Calculated properties

Calculations on the recoil ejection of SiF from the surface of dimerized Si(100) (2×1) carrying 6.8 F atoms/nm² on former H sites of an adlayer of one H per dimer atom (SiF with 3 Si-Si bonds to the surface given a translational kick straight out along the normal, its Si starting 1.51 Å under the highest atom, in a 1.18 nm² cell at 0 K) with r2SCAN+rVV10 on r2SCAN geometries (remark: the same calculation in r2SCAN missed its lab check on differences between elements' cohesive energies) yield a frozen-fragment dissociation energy for loss of neutral SiF of 6.45 eV.